Calculated properties

| Formula | Case | Method | Remark | Result |
|---|---|---|---|---|
| gallium nitride GaN | manganese-calcium pair (Mn_Ga–Ca_Ga), charge -1, spin 2, about Cs symmetry, nucleus: Ca with 4 N at 2.22 to 2.26 Å, part of the defect, 3.15 Å from the atom with the most spin | DD-PBE0 on HSE06 geometries | - | quadrupole coupling constant e²qQ/h of ⁴³Ca -0.84 MHz; net spin within the atom's Voronoi cell 0.003 electrons |
| OH/H-terminated AlN(101̄0) (one OH on each surface Al, one H on each surface N) | band of the bend of OH bonded to Al (the lower in wavenumber of 2 such; one mode per cell) at the reacting site after the step O-H* + MoO2Cl2 → O-MoO2Cl* + HCl, 0.9 nm² cell | DFT (PBEsol) | the product may have lower forms | ν̃_harm 683 1/cm |
| free-standing (101) slab of tetragonal (P42/nmc) ZrO₂ with 6 cation layers | indexed on a 3.6 × 3.6 × 5.2 Å cell, with 2 H2O taken up on each face, doped with 1 Sr for Zr and 1 O vacancy per 45 Å² cell, dopants in the middle layers | PBEsol on r²SCAN+rVV10 geometries | not checked against measurements; includes a rearrangement of a face | energy to dissolve NaCl-structure SrO in the host and precipitate monoclinic ZrO₂ 0.299 eV per Sr |
| the reaction SiH3N(CH3)2* → N(CH3)2* + SiH3* on Si-terminated NbSi2(10-12) precovered with 13.7 Si per nm² | 1.53 nm² cell | optB88-vdW//rev-vdW-DF2 | the same calculation in rev-vdW-DF2 missed its lab check on clean surfaces' barriers; the layer has a lower arrangement that the search missed; the surface itself rearranges; it binds differently on the clean surface | change in transition-state energy from the clean surface, with both energies relative to the gas 0.74 eV |
| Si₃N₄/Si(001) | N atom (bonded to 3 Si at 1.65 to 1.78 Å; 2.8 Å from the defect's centre; 3.7 Å into the amorphous Si3N4 from the other interface) at an N vacancy (charge +1; 4.3 Å into the amorphous Si3N4 from the interface) in a stack | PBEsol ΔSCF on HSE06 geometries | atoms' shifts narrowly missed their lab check; one small model of the interface | nitrogen 1s binding energy minus its average over the interior of the amorphous Si₃N₄ lacking the defect 1.29 eV; ΔE_init(N 1s) relative to the mean binding energy inside defect-free a-Si₃N₄ 1.44 eV; screening contribution to the N 1s binding-energy shift with respect to the average inside the a-Si₃N₄ without the defect -0.15 eV |
| fluorinated monoclinic HfO2(-111), with 18.3 F per nm² | reaction Hf(CH3COO)3* + F* + CH3COOH(g) → Hf(CH3COO)4* + HF(g) at a top Hf atom (originally bonded to 6 F; already out on the surface, 6.3 Å from its lattice site), in a rebuilt form of the surface, 1.31 nm² cell | rev-vdW-DF2//r²SCAN+rVV10 | not checked against measurements; crowded by its periodic images; includes a rearrangement of the surface; the surface has many rebuilt forms, and lower ones may exist; the surface is metastable, as it has a lower form | energy change on ligand uptake -0.09 eV |
| amorphous In-Ga-Zn oxide (In:Ga:Zn = 3:1:1) | O atom (bonded to 3 In at 2.05 to 2.18 Å), defect-free, quenched sample 8 | r²SCAN with semicore states | such values missed their lab check; a learned potential made the glass | ¹⁷O C_Q 5.14 MHz |
| Si-N bond breaking by F⁻(aq) in SiBN modeled as a SiF₃-NHBH₂ cluster | 3 further explicit waters, etchant at 1 mol/L, associative path | DLPNO-CCSD(T)/CBS//B3LYP-D4 plus ωB97M-V/SMD solvation | this method missed its lab check; ωB97M-V's Si-N barriers are far below those from measured etch rates | free energy of activation ΔG_act (25 °C, max. rise from reactants or any prior minimum) 88.9 kJ/mol; per-bond log10 TST rate (rate in s⁻¹) for 1 M etchant at T = 25 °C -2.8 |